Compound, Symmetry, Case, Method, Electronic DOS in a window of about ±0.4 eV centered on the Fermi energy [states/eV per atom]
Y2Pt9Sb, P4/mmm, "Lu substituting for Y, 1 in 4", HSE, 0.378
rhombohedral SrMgPdZn, R3m, -, r²SCAN, 0.473
trigonal Nb4V2CN5, P3m1, "substitutional P impurity at the N site (site 4 of 5), 1 out of 20", GGA-PBEsol, 0.387
tetragonal Ta2NbAl9, I4/mmm, "neutral vacant Nb site, supercell size: 48 atoms", HSE, 0.149